Calculated properties

SrCaPI [No. 25] was studied in PBEsol, where its lowest optical phonon at the zone centre (negative if imaginary) equals 32.59 cm⁻¹.
Within HSE06@PBE, cubic hafnium(IV) oxide [No. 225] is found to have a calculated band gap of 5.64 eV. When HfO2 (monoclinic, P21/c) is measured, the band gap is 5.8 eV.